Simulation summary

According to r2SCAN, Gd2Co3Ga9 [Cmcm, #63] has a mean Bader atomic volume of gadolinium of 16.8 Å^3, a mean Bader atomic volume of cobalt of 14.3 Å^3 and a mean Bader atomic volume of gallium of 15.7 Å^3.

According to r2SCAN, IrPdZnGa [F-43m, #216] has a mean Bader atomic volume of iridium of 19.1 Å^3, a mean Bader atomic volume of palladium of 15.6 Å^3, a mean Bader atomic volume of zinc of 10.1 Å^3 and a mean Bader atomic volume of gallium of 10.8 Å^3.

At the r2SCAN level, Hf2Pd2AlBi [I-42d, #122] shows a mean Bader atomic volume of hafnium of 15.8 Å^3, a mean Bader atomic volume of palladium of 27.1 Å^3, a mean Bader atomic volume of aluminum of 11.6 Å^3 and a mean Bader atomic volume of bismuth of 28.1 Å^3.

According to r2SCAN, CaBi2O4 [Imma, #74] has a mean Bader atomic volume of calcium of 11.9 Å^3, a mean Bader atomic volume of bismuth of 20.5 Å^3 and a mean Bader atomic volume of oxygen of 16.4 Å^3.

At the r2SCAN level, ScZnGa [P63/mmc] shows a mean Bader atomic volume of scandium of 11.9 Å^3, a mean Bader atomic volume of zinc of 18.2 Å^3 and a mean Bader atomic volume of gallium of 21.8 Å^3.

At the r2SCAN level, Sr(NO3)2 [Fdd2] shows a mean Bader atomic volume of strontium of 16.6 Å^3, a mean Bader atomic volume of nitrogen of 6.0 Å^3 and a mean Bader atomic volume of oxygen of 15.3 Å^3.

According to r2SCAN+rVV10, Na3PuSb2Te6 [C2/m] has a mean Bader atomic volume of sodium of 10.2 Å^3, a mean Bader atomic volume of plutonium of 23.5 Å^3, a mean Bader atomic volume of antimony of 24.9 Å^3 and a mean Bader atomic volume of tellurium of 45.9 Å^3.

According to r2SCAN+rVV10, Y2BiAs [R-3m, #166] has a mean Bader atomic volume of yttrium of 16.5 Å^3, a mean Bader atomic volume of bismuth of 42.1 Å^3 and a mean Bader atomic volume of arsenic of 35.3 Å^3.

At the r2SCAN level, LaAu2Ge [P63/mmc, #194] shows a mean Bader atomic volume of lanthanum of 21.2 Å^3, a mean Bader atomic volume of gold of 24.1 Å^3 and a mean Bader atomic volume of germanium of 21.1 Å^3.

At the r2SCAN level, Hf2NiIr [P21/m, #11] shows a mean Bader atomic volume of hafnium of 13.6 Å^3, a mean Bader atomic volume of nickel of 16.7 Å^3 and a mean Bader atomic volume of iridium of 24.4 Å^3.

At the r2SCAN level, Zr2CuSb3 [P-4m2, #115] shows a mean Bader atomic volume of zirconium of 15.4 Å^3, a mean Bader atomic volume of copper of 16.5 Å^3 and a mean Bader atomic volume of antimony of 28.6 Å^3.

According to r2SCAN, Sc2RhGe2 [C2/m, #12] has a mean Bader atomic volume of scandium of 11.7 Å^3, a mean Bader atomic volume of rhodium of 21.3 Å^3 and a mean Bader atomic volume of germanium of 22.4 Å^3.

According to r2SCAN, Zr3Cu4Ge6 [I4/mmm] has a mean Bader atomic volume of zirconium of 14.6 Å^3, a mean Bader atomic volume of copper of 12.8 Å^3 and a mean Bader atomic volume of germanium of 18.9 Å^3.

According to r2SCAN, Ni2Pt2Cu3 [C2/m] has a mean Bader atomic volume of nickel of 10.5 Å^3, a mean Bader atomic volume of platinum of 17.1 Å^3 and a mean Bader atomic volume of copper of 10.6 Å^3.

At the r2SCAN level, CaLaAgIn [F-43m, #216] shows a mean Bader atomic volume of calcium of 15.4 Å^3, a mean Bader atomic volume of lanthanum of 25.8 Å^3, a mean Bader atomic volume of silver of 32.8 Å^3 and a mean Bader atomic volume of indium of 39.1 Å^3.

According to r2SCAN, CsInF4 [Pbcm] has a mean Bader atomic volume of cesium of 34.7 Å^3, a mean Bader atomic volume of indium of 11.3 Å^3 and a mean Bader atomic volume of fluorine of 16.4 Å^3.

At the r2SCAN+U level, BaCoF5 [C2/m] shows a mean Bader atomic volume of barium of 22.4 Å^3, a mean Bader atomic volume of cobalt of 7.3 Å^3 and a mean Bader atomic volume of fluorine of 13.3 Å^3.

At the r2SCAN level, Nb2O2(Se2O5)(SeO3)2 [Pc, #7] shows a mean Bader atomic volume of niobium of 9.2 Å^3, a mean Bader atomic volume of selenium of 14.5 Å^3 and a mean Bader atomic volume of oxygen of 15.4 Å^3.

At the r2SCAN+rVV10 level, boron nitride (BN) [P63/mmc, #194] shows a mean Bader atomic volume of boron of 2.0 Å^3 and a mean Bader atomic volume of nitrogen of 17.0 Å^3.

According to r2SCAN+U, strontium iron tungstate (Sr2FeWO6) [P-1, #2] has a mean Bader atomic volume of strontium of 15.9 Å^3, a mean Bader atomic volume of iron of 9.0 Å^3, a mean Bader atomic volume of tungsten of 8.4 Å^3 and a mean Bader atomic volume of oxygen of 12.9 Å^3.

At the r2SCAN level, CsNb4Cl11 [Pmma, #51] shows a mean Bader atomic volume of cesium of 38.3 Å^3, a mean Bader atomic volume of niobium of 13.4 Å^3 and a mean Bader atomic volume of chlorine of 27.2 Å^3.

At the r2SCAN+rVV10 level, scandium bromide (ScBr3) [R-3, #148] shows a mean Bader atomic volume of scandium of 10.2 Å^3 and a mean Bader atomic volume of bromine of 36.4 Å^3.

At the r2SCAN level, Ti4Ni4Ge7 [I4/mmm, #139] shows a mean Bader atomic volume of titanium of 10.9 Å^3, a mean Bader atomic volume of nickel of 11.8 Å^3 and a mean Bader atomic volume of germanium of 17.0 Å^3.

At the r2SCAN level, MgZr2Pt [P4mm, #99] shows a mean Bader atomic volume of magnesium of 7.7 Å^3, a mean Bader atomic volume of zirconium of 21.6 Å^3 and a mean Bader atomic volume of platinum of 29.8 Å^3.

At the r2SCAN level, LuAuAl [P-62m, #189] shows a mean Bader atomic volume of lutetium of 14.9 Å^3, a mean Bader atomic volume of gold of 32.8 Å^3 and a mean Bader atomic volume of aluminum of 11.7 Å^3.

At the r2SCAN+U level, potassium iron(III) pyrophosphate (KFeP2O7) [P21/c, #14] shows a mean Bader atomic volume of potassium of 20.0 Å^3, a mean Bader atomic volume of iron of 7.5 Å^3, a mean Bader atomic volume of phosphorus of 2.8 Å^3 and a mean Bader atomic volume of oxygen of 15.7 Å^3.

According to r2SCAN, Mn3Ir [P21/m, #11] has a mean Bader atomic volume of manganese of 11.6 Å^3 and a mean Bader atomic volume of iridium of 21.2 Å^3.

According to r2SCAN+rVV10, C12H10BiCl3N2 [P-1, #2] has a mean Bader atomic volume of nitrogen of 14.5 Å^3, a mean Bader atomic volume of hydrogen of 6.0 Å^3, a mean Bader atomic volume of carbon of 10.6 Å^3, a mean Bader atomic volume of bismuth of 20.5 Å^3 and a mean Bader atomic volume of chlorine of 32.9 Å^3.

At the r2SCAN level, Li8Sb2Po [Immm, #71] shows a mean Bader atomic volume of lithium of 4.1 Å^3, a mean Bader atomic volume of antimony of 61.5 Å^3 and a mean Bader atomic volume of polonium of 61.1 Å^3.

According to r2SCAN, Mg6AgGa2 [C2/m] has a mean Bader atomic volume of magnesium of 10.3 Å^3, a mean Bader atomic volume of silver of 32.7 Å^3 and a mean Bader atomic volume of gallium of 40.9 Å^3.

At the r2SCAN level, CeZn2 [Imma, #74] shows a mean Bader atomic volume of cerium of 23.1 Å^3 and a mean Bader atomic volume of zinc of 20.2 Å^3.

According to r2SCAN+U, MnP4O12 [Pbcn, #60] has a mean Bader atomic volume of manganese of 6.5 Å^3, a mean Bader atomic volume of phosphorus of 2.9 Å^3 and a mean Bader atomic volume of oxygen of 16.5 Å^3.